bare Mo(110), band of the symmetric C-H stretch of CH3 bonded to N (one mode per cell) at the reacting site after the step NMe2* → NMe* + CH3* (earlier: NMe2 is adsorbed alone), 1.1 nm² cell by r2SCAN+rVV10 (remark: such values missed their lab check in r2SCAN+rVV10; the product may have lower forms) → harmonic wavenumber 2971 cm-1, anharmonic wavenumber (Morse estimate) 2837 cm-1, harmonic wavenumber with D in place of H 2128 cm-1
aqueous cleavage of the Ti-N bond of Ti(OOH)(OH)2-NHTi(OH)3 (a cluster model of titanium nitride in peroxide) by HF with H3O⁺, 3 more waters included explicitly, 1 mol dm⁻³ etchant with its components already associated, metal first takes up the new ligand by PBE0-D3(BJ)/SMD//B3LYP-D4 (remark: this method missed its lab check; includes the metal's uptake of water; the metal may hold too few waters; forms with a further bridge, which can be much lower, were left out) → Gibbs energy of the reactant complex relative to the separated reactants (25 °C) -36.3 kJ/mol, Gibbs energy of the first transition state relative to the separated reactants (Ti-F forms, 25 °C) -4.8 kJ/mol, Gibbs energy of the intermediate relative to the separated reactants (with the bond whole and a new group other than water on the metal, 25 °C) -59.3 kJ/mol, Gibbs energy of the second transition state relative to the separated reactants (Ti-N breaks, 25 °C) -35.9 kJ/mol, Gibbs energy of the product complex relative to the separated reactants (25 °C) -136.5 kJ/mol
zinc blende GaN co-doped with 8.33% Be and 8.33% Ti on the cation sites, zero stress, one Ga₄₀Be₄Ti₄N₄₈ special quasirandom structure (SQS) by HSE06 on r2SCAN+rVV10 geometries (remark: this method missed its lab check) → calculated band gap (counting any defect levels) 3.35 eV
MgO [Fm-3m], Au migration by the interstitial mechanism, path: the lowest for long-range travel, charge +1 by HSE06 (remark: not checked against measurements) → lowest principal value of the saddle's elastic dipole less the ground state's orientation average (positive if it expands the crystal) -2.9 eV, middle principal value of the saddle's elastic dipole less the ground state's orientation average (positive if it expands the crystal) 0.7 eV, highest principal value of the saddle's elastic dipole less the ground state's orientation average (positive if it expands the crystal) 3.0 eV
adsorbate-free (100) surface of Si₀.₅Ge₀.₅ with p(2×2)-ordered tilted dimers, Cl atom (bonded to Al, and to Si of the surface) of intact adsorbed AlCl3, adsorbed at a surface density of 0.82 × 10¹⁴ per cm² by r2SCAN+rVV10 (remark: one random arrangement of the alloy) → bond length Cl-Al 2.36 Å, bond length Cl-Si (to the surface) 2.27 Å, height above the adsorbate-free surface's top heavy atom 1.4 Å
a-MgAl₂O₄, reaction Mg-O + HF → Mg-F + H-O of one molecule with one Mg-O bond, one reaction site selected for a low transition state, bond length 2.01 Å, 5 O on the attacked Mg, 2 Al and 1 Mg on the leaving O, angles to that bond at O of 98° and 151° by transition-state theory on r2SCAN+rVV10 (remark: not checked against measurements; a learned potential made the glass; other bonds change too; may be several orders of magnitude too high; the search is unsure in glasses with a metal; the attacked bond doesn't fully break; no tunnelling or back reaction) → log10 of the rate per bond in s⁻¹ (in equilibrium with the gas at 1 bar, 25 °C) 10.5
cubic Y₂O₃, N incorporated on the O sublattice complexed with F incorporated on the O sublattice, charge 0, atom: N with 4 Y at 2.20 to 2.27 Å, part of the defect by r2SCAN ΔSCF (remark: such values missed their lab check) → core-level N 1s binding-energy shift (relative to N on O's site at charge -1) 0.40 eV, initial-state part of the N 1s shift (relative to N on O's site at charge -1) 0.39 eV, final-state (screening) part of the N 1s shift (relative to N on O's site at charge -1) 0.01 eV
wurtzite AlN [P63mc], Mg on Al's site next to Zn on Al's site, charge -1, spin 1/2, about Cs symmetry, nucleus: N with 2 Al at 1.86 Å, 1 Mg at 2.05 Å and 1 Zn at 2.11 Å, with the most spin by PBEsol on HSE06 geometries → isotropic ¹⁴N hyperfine coupling a 10.8 MHz, axial ¹⁴N hyperfine coupling b (A∥ = a + 2b) 21.6 MHz, quadrupole coupling eQVzz/h of ¹⁴N 4.30 MHz, net spin on the atom (in its Voronoi cell) 0.461 electrons
reaction Co(iPr-amd)2* → Co(iPr-amd)* + iPr-amd* on Co/Si-terminated CoSi(100) precovered with 10.2 H per nm², 1.56 nm² cell, iPr-amd: N,N'-diisopropylacetamidinate by RPBE//rev-vdW-DF2 (remark: close to its periodic image, so may depend on the cell's size; only an estimate, as no saddle converged; may be bound too weakly, as this method favours another spin; the reactant is unbound in this method, so this means little; the top lies below the separated reactants or products) → activation barrier from the adsorbed reactant -0.69 eV
amorphous InZnO_x (In/Zn = 2/1), O atom (bonded to 3 In and 1 Zn; 3.27 Å from the defect) at interstitial H (charge -1; as H on metal; nearest metals Zn at 1.6 Å, Zn at 2.2 Å, Zn at 2.7 Å, In at 2.8 Å and Zn at 3.0 Å) by r²SCAN (remark: not checked against measurements; a learned potential made the glass; usually not the lowest form at this charge; includes a lasting rearrangement of the glass; without the cell's charged background, about 0.2 eV higher per unit of positive charge; with the core hole its sign may differ) → initial-state O 1s binding-energy shift (relative to its element's mean in the defect-free film) 0.04 eV, initial-state O 1s binding-energy shift (relative to the same atom without the defect) 0.08 eV
ZrC [Fm3̄m], migration of the Ag interstitial by r²SCAN → Bader charge of Ag (in the lowest state) -0.75 e, magnetic moment of Ag (in the lowest state) 0 μB, relaxation volume (in the lowest state) 26.9 Å³, shortest Ag-C distance (in the lowest state) 2.55 Å, shortest Ag-Zr distance (in the lowest state) 2.58 Å
amorphous InZnO_x (In/Zn = 1/5), 60 Zn atoms, sample 3, generated by quenching, no defect introduced by r²SCAN (remark: not checked against measurements; a learned potential made the glass) → mean initial-state Zn 1s binding-energy shift (of the 53 bonded to 4 O, relative to the mean of all) 0.00 eV, mean initial-state Zn 1s binding-energy shift (of the 6 bonded to 5 O, relative to the mean of all) -0.15 eV
Ti segregated at the Σ9 (114)[11̄0] symmetric tilt grain boundary in fcc Ir, solute concentration at the boundary of 1 atom/1.25 nm² by GGA-PBEsol (remark: only its sign in r2SCAN was checked against measurements; the parted cell's thin grains changed as it relaxed) → Rice-Wang change in the work of separation per solute atom (negative if embrittling) (solute at its most stable site on either fracture surface) -0.12 eV
adsorbate-free W(110), C atom (in CH3O; bonded to 3 H and O) of reacted Si(nPr)(OMe)3 (split into C5H13O2Si (on W) and CH3O (on W)), adsorbed at a surface density of 0.67 × 10¹⁴ per cm² by PBEsol ΔSCF on r2SCAN+rVV10 geometries (remark: its lab check passed, but had no case like this; other products may be lower) → core-level C 1s binding energy (from the Fermi level, calibrated to one measured line) 285.92 eV
F-modified monoclinic ZrO₂(001) carrying 7.5 bridging F per nm², after each of 2.8 O per nm² was replaced by 2 F, removal of one surface atom as ZrF4(g), A = 1.07 nm² per surface cell by HSE06//r2SCAN+rVV10 (remark: not checked against measurements; a rebuilt layer, which a real surface needn't reach; an upper bound) → removal energy (at the easiest site found, with any ligands taken from the surface) 3.38 eV
gas-phase ligand exchange AlH(CH3CH(CH3)O)(CH3) + BH3 → AlH2(CH3CH(CH3)O) + BH2CH3 by collision-limit rate theory on PW6B95-D3(BJ)//ωB97X-D3(BJ) (remark: not checked against measurements; no saddle was found, and the real rate may be far lower; the pair may be trapped as a complex) → log10 of an upper bound on the rate constant in cm³ molecule⁻¹ s⁻¹ (100 °C, high-pressure limit) -9.2, log10 of an upper bound on the rate constant in cm³ molecule⁻¹ s⁻¹ (200 °C, high-pressure limit) -9.2, log10 of an upper bound on the rate constant in cm³ molecule⁻¹ s⁻¹ (300 °C, high-pressure limit) -9.1, log10 of an upper bound on the rate constant in cm³ molecule⁻¹ s⁻¹ (400 °C, high-pressure limit) -9.1
amorphous GaZnO_x (Ga/Zn = 1/2), O atom (bonded to 1 Ga and 2 Zn; 2.76 Å from the defect) at an O vacancy holding two H (charge +2; as one H on metal and a hydroxyl; the missing O was bonded to 1 Ga and 3 Zn; nearest metals Ga at 1.7 Å, Zn at 2.1 Å, Zn at 2.3 Å, Zn at 2.9 Å and Ga at 3.4 Å) by LAK on r2SCAN geometries (remark: such values missed their lab check; a learned potential made the glass) → quadrupole coupling C_Q of ¹⁷O 2.98 MHz
the gas-phase protolysis Sn(CH3O)Cl + CH3OH → Sn(CH3O)2 + HCl by PW6B95-D3(BJ)//ωB97X-D3(BJ) → reaction enthalpy at 298 K 71.5 kJ/mol
lanthanum- and fluorine-doped Hf₀.₅Zr₀.₅O₂ in the nonpolar Pbcn o-phase (3.12% of cation sites and 1.56% of anion sites, respectively), zero stress, one Zr₁₆Hf₁₅LaO₆₃F special quasirandom structure (SQS) by GGA-PBEsol (remark: not checked against measurements) → energy relative to the polar Pca21 phase 79.3 meV per formula unit
amorphous Ga-Zn oxide (Ga:Zn = 1:5), O atom (bonded to 5 Zn; 2.42 Å from the defect) at an O vacancy holding one H (charge +1; as H on metal; the missing O was bonded to 4 Zn; nearest metals Zn at 1.9 Å, Zn at 2.0 Å, Zn at 2.0 Å, Zn at 2.4 Å and Zn at 3.1 Å) by r²SCAN (remark: not checked against measurements; a learned potential made the glass; without the cell's charged background, about 0.2 eV higher per unit of positive charge; with the core hole its sign may differ) → initial-state O 1s binding-energy shift (relative to its element's mean in the defect-free film) -0.04 eV, initial-state O 1s binding-energy shift (relative to the same atom without the defect) 0.24 eV
beta-Ga₂O₃, O self-interstitial complexed with Hf incorporated on the Ga sublattice, charge 0, spin 1/2, on the Ga site with 6 O at a mean 2.00 Å, about C1 symmetry, nucleus: O with 1 Ga at 2.00 Å, 2 O at 2.05 to 2.20 Å and 1 Hf at 2.08 Å, part of the defect and with the most spin by r2SCAN on HSE06 geometries (remark: this charge is never the stable one; in a test radical the isotropic part was over 25% off the all-electron value) → isotropic ¹⁷O hyperfine coupling a -75.0 MHz, axial ¹⁷O hyperfine coupling b (A∥ = a + 2b) -101 MHz
an extra Au atom in amorphous Al2O3, charge +2, Fermi level at mid-gap, mean over cells' lowest sites by HSE06 on r2SCAN geometries (remark: not checked against measurements; a learned potential made the glass) → solution energy (against a free Au atom) 1.33 eV
amorphous Ta2O5 with 4.7 OH per nm², Cl atom (in Cl3Ta; bonded to Ta; accepting an H bond from O; one of 3 alike) of the adsorbed product of the step O-H* + O-TaCl4* → (O)2TaCl3* + HCl (earlier: TaCl5 binds at O-H and loses Cl as HCl), coverage 0.79 per nm² by r2SCAN ΔSCF on r2SCAN+rVV10 geometries (remark: not checked against measurements; one small patch, and a learned potential made the glass; the surface is metastable, as it has a lower form; the product may have lower forms) → core-level Cl 2p3/2 binding-energy shift (relative to Cl bonded to Ta in gaseous TaCl5, a mean over 5 such atoms) -3.39 eV, initial-state part of the Cl 2p3/2 shift (relative to Cl bonded to Ta in gaseous TaCl5, a mean over 5 such atoms) -2.42 eV, final-state (screening) part of the Cl 2p3/2 shift (relative to Cl bonded to Ta in gaseous TaCl5, a mean over 5 such atoms) -0.97 eV
the reaction Ru(EtCp)2* → Ru(EtCp)* + (EtCp)* on Al-terminated RuAl(100) precovered with 13.6 H per nm², 1.61 nm² cell by harmonic transition-state theory on rev-vdW-DF2 (remark: this method missed its lab check on clean surfaces' barriers; DFT didn't follow the whole path; may be too fast, as any rise to the separated fragments isn't counted) → log10 of the forward rate constant in s⁻¹ (200 °C) -0.9, log10 of the forward rate constant in s⁻¹ (300 °C) 1.4, log10 of the forward rate constant in s⁻¹ (400 °C) 3.0
the aqueous cleavage of the Ge-Ge bond of GeH2(OH)-GeH3 (a cluster model of germanium) by F⁻ with NH4⁺, 3 further explicit waters, etchant at 1 mol/L, its parts already together, an alternative to the lowest path found, direct path with no adduct by PBE0-D3(BJ)/SMD//B3LYP-D4 (remark: this method missed its lab check; ωB97M-V's barriers for Ge and SiGe are far above those from measured etch rates) → Gibbs energy barrier at 25 °C (largest rise from the reactants or any minimum reached first) 123.2 kJ/mol
H₂PO₄⁻-mediated cleavage of the Si-O bond of Si(OH)F₂-OH in water, 1 M etchant, 3 more waters treated explicitly, associative channel by ωB97M-V/SMD//B3LYP-D4 (remark: this method missed its lab check; the change with temperature is unreliable) → Gibbs energy barrier at 80 °C (largest rise from the reactants or any minimum reached first) 38.5 kJ/mol, log10 of the Eyring rate per bond in s⁻¹ (80 °C, 1 mol/L of etchant) 7.2, Gibbs energy barrier at 160 °C (largest rise from the reactants or any minimum reached first) 53.2 kJ/mol, log10 of the Eyring rate per bond in s⁻¹ (160 °C, 1 mol/L of etchant) 6.5
elementary step CH₃NHCCH* → CH₃NCCH* + H* on the Al/Cu-terminated θ-CuAl₂(101) surface by RPBE//rev-vdW-DF2 (remark: not checked against measurements) → reaction energy (each species adsorbed separately) 0.59 eV
amorphous SiOCN with 11% H (modelled as Si40O40N18C10H14), reaction Si-O + H2S → Si-SH + H-O of one molecule with one Si-O bond, at one 1.63 Å bond picked for a low transition state, with the attacked Si bonded to 4 O, and the leaving O to 2 Si at an angle of 144° to the bond by r2SCAN+rVV10 (remark: this method missed its lab check on reaction energies; the glass is a bond-switching model) → reaction energy (from the free gas and the empty glass, negative if favourable) 0.05 eV
transition state for diffusion of C into the Si/Ti-terminated C54-TiSi2(131) surface, axes a < b < c, 1.4 C atoms/nm², between its most stable site on the surface and that up to 2.15 Å deep by rev-vdW-DF2 (remark: the highest saddle may be that of a move along the surface; the saddle leads to a state with a displaced host atom) → height of C above the clean surface's top atoms 0.20 Å, distance from C to the nearest Si 1.84 Å, distance from C to the nearest Ti 2.06 Å, Bader charge of C -1.99 e
anatase TiO₂ co-doped with 4 Zn and 8 Sb on Ti sites per 12 formula units, clamped single-domain crystal at 0 K, lowest-energy atomic arrangement found, optimized at zero stress, space group Cm, referred to ideal anatase axes a ≤ b by GGA-PBEsol (remark: the same calculation in r2SCAN+rVV10 missed its lab check; the gap is narrow, which makes responses unsure) → mean static permittivity 11.5, static permittivity along a 12.3, static permittivity along b 12.4, static permittivity along c 9.76
In-site-doped InSb (F-43m) with 9.0×10²⁰ Ge atoms per cm³ (6.25% of that sublattice), periodically arranged neutral impurities, cell dimensions from r2SCAN+rVV10 for the undoped crystal, no spin-orbit interaction by HSE06 on r2SCAN geometries (remark: not checked against measurements) → calculated band gap of the undoped host 0.320 eV
amorphous InGaO_x (In/Ga = 2/1), In atom (bonded to 5 O at 2.03 to 2.31 Å), sample 6, generated by quenching, no defect introduced by r2SCAN with semicore states (remark: such values missed their lab check, which had only other elements; a learned potential made the glass) → quadrupole coupling C_Q of ¹¹⁵In -326 MHz